Calculated properties

According to r2SCAN+U, GdNi3O6 [C2/m] has a shear modulus of 71 GPa and a Young's modulus of 180 GPa.

According to r2SCAN, As4CuFe3Mg [P-43m] has a shear modulus of 13 GPa and a Young's modulus of 37 GPa.

According to r2SCAN, Hf3O4H4 [P21/m] has a shear modulus of 105 GPa and a Young's modulus of 269 GPa.

At the r2SCAN level, BeMnPd [P4/mmm] shows a shear modulus of 81 GPa and a Young's modulus of 202 GPa.

At the r2SCAN level, Mn3GaN [Cmcm] shows a shear modulus of 74 GPa and a Young's modulus of 181 GPa.

At the r2SCAN+rVV10 level, GeS10Sn4 [R-3m] shows a shear modulus of 12 GPa and a Young's modulus of 31 GPa.

At the r2SCAN+U level, VAs2O6 [P-31m] shows a shear modulus of 101 GPa and a Young's modulus of 251 GPa.

According to r2SCAN+U, O3W [Fd-3m] has a shear modulus of 111 GPa and a Young's modulus of 262 GPa.

According to r2SCAN, O4OsSc [P-42_1m] has a shear modulus of 93 GPa and a Young's modulus of 244 GPa.

According to r2SCAN, HfNiH3 [Cmcm] has a shear modulus of 76 GPa and a Young's modulus of 198 GPa.

According to r2SCAN+U, Cu4O21Sr7Tc6 [C2/m] has a shear modulus of 67 GPa and a Young's modulus of 174 GPa.

At the PBEsol level, Al2MoTi5 [P-4m2] shows a shear modulus of 37 GPa and a Young's modulus of 102 GPa.

According to r2SCAN, B4Li3NO6 [Cc] has a shear modulus of 142 GPa and a Young's modulus of 344 GPa.

At the r2SCAN level, CrMo4N3TiZr2 [P4/mmm] shows a shear modulus of 138 GPa and a Young's modulus of 347 GPa.

According to r2SCAN, Sb2SiTi5 [Cmcm] has a shear modulus of 55 GPa and a Young's modulus of 143 GPa.

According to r2SCAN, Ba4FeMnO12Ta2 [P4_2/mmc] has a shear modulus of 89 GPa and a Young's modulus of 225 GPa.